Simulation summary

Ga2AuY5 (I4/mcm, no. 140) by r2SCAN meta-GGA → avg. Bader vol. (Y) 19.6 Å^3, avg. Bader vol. (Au) 44.9 Å^3, avg. Bader vol. (Ga) 31.8 Å^3